{"compound": "(02-21)-oriented Sc2MnFe3 surface", "space_group": "#166", "method": "r2SCAN", "γ_surf [J/m^2]": 1.89}
{"compound": "(001)-oriented Mg2AsN3 surface", "space_group": "#36", "method": "r2SCAN+rVV10", "remark": "may be polar", "γ_surf [J/m^2]": 1.95}
{"compound": "(010)-oriented Ru3Al2Ge surface", "space_group": "#65", "method": "r2SCAN", "γ_surf [J/m^2]": 2.08}
{"compound": "(011)-oriented pseudobrookite Ga2TiO5 surface", "method": "r2SCAN", "γ_surf [J/m^2]": 0.85}
{"compound": "(211)-oriented BaSrInSbO6 surface", "space_group": "#216", "method": "r2SCAN", "γ_surf [J/m^2]": 1.46}
{"compound": "(010)-oriented Li4Cu3Ni3Te2O16 surface", "space_group": "#5", "method": "r2SCAN", "remark": "may be polar", "γ_surf [J/m^2]": 1.31}
{"compound": "Ru5Si3", "space_group": "Pbam", "system": "(031) surface", "method": "r2SCAN", "γ_surf [J/m^2]": 2.34}
{"compound": "MgAl2Ge2", "space_group": "P-3m1", "system": "(10-11) surface", "method": "r2SCAN", "γ_surf [J/m^2]": 0.64}
{"compound": "Y7GaCr8Te8O48", "space_group": "P-1", "system": "(10-1) surface", "method": "r2SCAN+U", "remark": "may be polar", "γ_surf [J/m^2]": 1.26}
{"compound": "Na2UTiO6", "space_group": "P21/c", "system": "(100) surface", "method": "r2SCAN", "γ_surf [J/m^2]": 0.94}
{"compound": "(10-11)-oriented WAl5 surface", "space_group": "#182", "method": "r2SCAN", "γ_surf [J/m^2]": 1.62}
{"compound": "(10-11)-oriented beta-niobium subcarbide surface", "method": "r2SCAN", "γ_surf [J/m^2]": 2.81}
{"compound": "(11-23)-oriented La2NI2 surface", "space_group": "#166", "method": "r2SCAN+rVV10", "γ_surf [J/m^2]": 0.24}
{"compound": "(111)-oriented full-Heusler Co2FeGa surface", "method": "r2SCAN", "γ_surf [J/m^2]": 2.56}
{"compound": "(001)-oriented Na4OBr2 surface", "space_group": "#139", "method": "r2SCAN", "γ_surf [J/m^2]": 0.18}
{"compound": "SnNbO4", "space_group": "Cm", "system": "(010) surface", "method": "r2SCAN", "γ_surf [J/m^2]": 0.64}
{"compound": "(010)-oriented Ti3Ni2 surface", "space_group": "#47", "system": "ISPIN = 1", "method": "r2SCAN", "γ_surf [J/m^2]": 2.33}
{"compound": "(213)-oriented Ag3SiTe4 surface", "space_group": "#121", "method": "r2SCAN+rVV10", "γ_surf [J/m^2]": 0.41}
{"compound": "(0001)-oriented Pt3P2S8 surface", "space_group": "#164", "method": "r2SCAN+rVV10", "γ_surf [J/m^2]": 0.19}
{"compound": "(11-20)-oriented PdAuIn2 surface", "space_group": "#164", "method": "RPBE", "γ_surf [J/m^2]": 0.55}
{"compound": "Ag2HgGeTeS3", "space_group": "Cm", "system": "(001) surface", "method": "r2SCAN", "remark": "may be polar", "γ_surf [J/m^2]": 0.73}
{"compound": "trithiazyl trifluoride (N3S3F3)", "space_group": "#148", "system": "(2-1-13) surface", "method": "r2SCAN+rVV10", "γ_surf [J/m^2]": 0.14}
{"compound": "(041)-oriented Mn2FeSn3 surface", "space_group": "#65", "method": "r2SCAN", "γ_surf [J/m^2]": 1.10}
{"compound": "(310)-oriented K2Sn2S3 surface", "space_group": "#199", "method": "r2SCAN+rVV10", "γ_surf [J/m^2]": 0.29}